DFT results

Crystal; Case; Method; Remark; Result
CF4 on 1 ML Cl-capped Si(111) (one Cl atop each top Si); coverage 0.87 × 10¹⁴ cm⁻², molecular state; HSE06-D3//r2SCAN+rVV10; not checked against measurements; adsorption energy E_ads (negative = exothermic) -0.11 eV
SiH(CH3)3 on Si-precovered Mo(110) (10.7 Si/nm²); 1.12 nm² of surface per periodic cell; optB88-vdW//rev-vdW-DF2; the same calculation in rev-vdW-DF2 missed its lab check on clean surfaces; E_ads (negative if bound) -0.57 eV
RuCl2(CO)3 on B-precovered Ru(0001) (23.6 B/nm²); 1.02 nm² of surface per periodic cell; RPBE//rev-vdW-DF2; "the same calculation in rev-vdW-DF2 missed its lab check on clean surfaces; the surface itself rearranges; the layer has a lower arrangement that the search missed; the search may have missed a lower arrangement of the layer"; E_ads (negative if bound) -1.19 eV
NF3-adsorbed slab of hydroxylated β-Ga2O3(010) with 5.8 terminal OH and 5.8 bridging OH per nm²; coverage 0.73 × 10¹⁴ cm⁻², molecular state; HSE06-D3//r2SCAN+rVV10; "not checked against measurements; at best metastable, as a reacted form is lower in r2SCAN+rVV10"; adsorption energy E_ads (negative = exothermic) -0.19 eV
Ir(acac)(CO)2 on the Ir(111) surface with a preadsorbed B coverage of 23.0 nm⁻²; 1.61 nm² cell, acac: acetylacetonate; r2SCAN+rVV10//rev-vdW-DF2; "the same calculation in rev-vdW-DF2 missed its lab check on clean surfaces; the layer has a lower arrangement that the search missed; the search may have missed a lower arrangement of the layer"; E_ads (negative if bound) -2.83 eV
AlCl3 adsorbed on Al-terminated RuAl(100) precovered with 1.9 tmm per nm²; 1.07 nm² cell, tmm: trimethylenemethane; RPBE//rev-vdW-DF2; the same calculation in rev-vdW-DF2 missed its lab check on clean surfaces; "E_ads (negative if bound) -1.31 eV; coverage-induced change in adsorption energy from the clean surface (positive if weaker) 0.37 eV"
hexafluoroacetylacetone (enol) adsorbed on β-Si3N4(0001) with 6.0 OH and 6.0 NH per nm²; coverage 0.67 × 10¹⁴ cm⁻², molecular state; ωB97M-V//r2SCAN+rVV10; "not checked against measurements; the surface is metastable, as it has a lower form"; adsorption energy E_ads (negative = exothermic) -0.82 eV
Al/Sc-terminated Al3Sc(111) precovered with 8.6 CH3 per nm², with a further CH3 adsorbed; 1.16 nm² of surface per periodic cell; r2SCAN+rVV10//rev-vdW-DF2; the same calculation in rev-vdW-DF2 missed its lab check on clean surfaces; "E_ads (negative if bound) -1.39 eV; coverage-induced change in adsorption energy from the clean surface (positive if weaker) 0.68 eV"
Si2Cl6 adsorbed on Si-terminated C54-TiSi2(111) precovered with 5.1 I per nm²; 1.36 nm² cell; rev-vdW-DF2; this method missed its lab check on clean surfaces; "E_ads (negative if bound) -0.49 eV; coverage-induced change in adsorption energy from the clean surface (positive if weaker) 0.00 eV"
Sc(MeCp)3 adsorbed on Sc/Si-terminated ScSi(010) (axes c < a < b); -; RPBE//rev-vdW-DF2; "the same calculation in rev-vdW-DF2 missed its lab check; an adsorbed state has a lower form, perhaps behind a barrier"; "E_ads (negative if bound) 0.00 eV; formation energy, ΔE_form, using solid Sc, CH4 gas and H2 gas as references 19.22 eV"
Pt(MeCp)Me3 adsorbed on bare θ-TaN(0001), ending in Ta; coverage 1.12 × 10¹⁴ cm⁻², molecular state; rev-vdW-DF2; "the same calculation in r2SCAN+rVV10 missed its lab check; partly dissociated, with a bond stretched by over 18%; the surface is metastable, as it has a lower form; at best metastable, as a reacted form is lower in r2SCAN+rVV10"; adsorption energy E_ads (negative = exothermic) -5.68 eV
GeH4 adsorbed on Ge(100)-(2×1) with one OH and one H per dimer, all OH on the same side of the row; coverage 0.78 × 10¹⁴ cm⁻², molecular state; rev-vdW-DF2//r2SCAN+rVV10; not checked against measurements; adsorption energy E_ads (negative = exothermic) -0.26 eV
Al(C2H5)2Cl adsorbed on Al-terminated Ni2Al3(10-11); -; rev-vdW-DF2; this method missed its lab check; "E_ads (negative if bound) -1.84 eV; formation energy (reference phases: Al(s), CH4(g), HCl(g), H2(g)) -0.11 eV"
Rh(hfac)(CO)2 adsorbed on Rh(211) precovered with 5.6 O per nm²; 1.78 nm² cell, hfac: hexafluoroacetylacetonate; rev-vdW-DF2; this method missed its lab check on clean surfaces; E_ads (negative if bound) -2.13 eV
Al(hfac)(CH3)2 adsorbed on Al/Cu-terminated θ-CuAl2(101); hfac: hexafluoroacetylacetonate; RPBE//rev-vdW-DF2; "the same calculation in rev-vdW-DF2 missed its lab check; some starts fell apart, so it may be short-lived"; "E_ads (negative if bound) 0.28 eV; formation energy w.r.t. Al(s) + CH4(g) + H2O(g) + HF(g) + H2(g) 11.33 eV"
acetylacetone (enol) adsorbed on GaN(10-10), with one F on each top Ga and one H on each top N; coverage 1.01 per nm², intact; r2SCAN+rVV10; not checked against measurements; adsorption energy E_ads (negative = exothermic) -0.88 eV
CF2O adsorbed on Pt(111); -; RPBE//rev-vdW-DF2; the same calculation in rev-vdW-DF2 missed its lab check; "E_ads (negative if bound) 0.12 eV; energy of formation from H2O(g), CH4(g), HF(g) and H2(g) 3.11 eV"
ZnEt2 adsorbed on clean NiO(100); coverage 0.73 × 10¹⁴ cm⁻², molecular state; HSE06-D3//r2SCAN+rVV10; "not checked against measurements; no Hubbard U"; adsorption energy E_ads (negative = exothermic) -1.22 eV
Co(acac)2 adsorbed on Co/Si-terminated CoSi(100) precovered with 2.6 N(CH3)2 per nm²; 1.56 nm² cell, acac: acetylacetonate; RPBE//rev-vdW-DF2; the same calculation in rev-vdW-DF2 missed its lab check on clean surfaces; "E_ads (negative if bound) 1.66 eV; coverage-induced change in adsorption energy from the clean surface (positive if weaker) 1.89 eV"
SiH4 adsorbed on Si-terminated PtSi(011) (axes b < a < c) precovered with 4.4 PF3 per nm²; 1.58 nm² of surface per periodic cell; rev-vdW-DF2; "this method missed its lab check on clean surfaces; the layer rearranges into a lower form than its reference; the search may have missed a lower arrangement of the layer"; "E_ads (negative if bound) -0.23 eV; coverage-induced change in adsorption energy from the clean surface (positive if weaker) -0.01 eV"
SiMe3(NMe2) adsorbed on bare monoclinic ZrO2(001); coverage 0.93 × 10¹⁴ cm⁻², molecular state; r2SCAN+rVV10; "not checked against measurements; the surface is metastable, as it has a lower form; a bond of the surface opens"; adsorption energy E_ads (negative = exothermic) -1.76 eV
InMe3 adsorbed on α-cristobalite SiO2(101) with 4.9 OCH3 per nm²; coverage 0.61 × 10¹⁴ cm⁻², molecular state; RPBE-D3//r2SCAN+rVV10; "not checked against measurements; at best metastable, as a reacted form is lower in r2SCAN+rVV10"; adsorption energy E_ads (negative = exothermic) -0.51 eV
SiH2I2 adsorbed on the CH2CHCH2-precovered Si-terminated CoSi2(111) surface (6.3 CH2CHCH2/nm²); 1.12 nm² of surface per periodic cell; rev-vdW-DF2; "this method missed its lab check on clean surfaces; the surface itself rearranges; the search may have missed a lower arrangement of the layer"; "E_ads (negative if bound) -0.48 eV; coverage-induced change in adsorption energy from the clean surface (positive if weaker) 0.05 eV"
N2 on clean hexagonal La2O3(0001); coverage 0.83 × 10¹⁴ cm⁻², molecular state; ωB97M-V//r2SCAN+rVV10; -; adsorption energy E_ads (negative = exothermic) -0.20 eV
XeF2 adsorbed on bare monoclinic HfO2(001); coverage 0.95 per nm², intact; HSE06-D3//r2SCAN+rVV10; "not checked against measurements; the surface is metastable, as it has a lower form; at best metastable, as a reacted form is lower in r2SCAN+rVV10"; adsorption energy E_ads (negative = exothermic) -0.86 eV